DFT results

Task: estimate the MACE-MPA-0 (machine-learned potential) result for Mn₂Cu₃ (space group I4/mmm, No. 139) (+1% uniaxial strain along [100]).
Answer: energy difference ΔE with respect to the unstrained lattice 0.019 meV per atom and uniaxial stress (+ tensile, − compressive) 0.040 GPa

Task: estimate the SCAN result for Nb₃AlC₂ (space group P6₃/mmc, No. 194).
Answer: computed E_g 0.0 eV